Calculated properties

compound & symmetry & system & functional & remark & computed minimum direct band gap [eV] & experimental value \\
\hline
cubic perovskite AlBiO$_{3}$ & - & - & DFT-PBE & - & 2.009 & - \\
WZ AsGa & - & - & HSE06@PBE & - & 1.263 & AsGa (ZnS type, F-43m): band gap = 1.35 eV (298 K) \\
GaAlN2 & P3m1 & - & revPBE & - & 2.258 & - \\
Ge$_{3}$N$_{8}$SiSn$_{2}$ & No. 12 & +1.6% uniaxial strain parallel to [100] & HSE06@PBE & - & 2.124 & - \\
ordered Sc$_{0.75}$Al$_{0.25}$N & No. 215 & +1.5% strain along the [110] axis, no transverse cell relaxation & GW (G0W0@PBE) & - & 3.440 & - \\
titanium iron telluride (TiFeTe) & No. 216 & - & GW (G0W0@PBE) & - & 1.532 & - \\
In2GaP3 & Cm & on the lattice of In2GaAs3 & LAK & - & 1.083 & - \\
Ba2ZrTiO6 & P4/mmm & +2% biaxial strain in the (110) plane & DFT-PBEsol & - & 2.208 & - \\
AsO$_{8}$PSc$_{2}$ & No. 119 & biaxially strained by -1.5% in the (001) plane & DFT-PBEsol & - & 4.152 & - \\
YAlO3 & R-3c & on the lattice of InAlO3 & HSE06@PBE & - & 7.085 & - \\
PbSeSnTe & No. 160 & - & DFT (LDA) & doubtful: the gap is so narrow that the bands may be crossed or inverted & 0.098 & - \\
HgCdS2 & P63mc & - & DFT-PBEsol & doubtful: the gap is so narrow that the bands may be crossed or inverted & 0.126 & - \\